Simulation summary

Within PBEsol, FePt<sub>3</sub>Ga(010) (No. 15) (d<sub>slab</sub> = 21.7 Å) is found to have a magnetization M of 0.72 μB per atom. Within r2SCAN+D3(BJ), Mg<sub>6</sub>AuGa(100) (No. 139) (d<sub>slab</sub> = 12.3 Å) is found to have a surface energy γ of 0.85 J/m².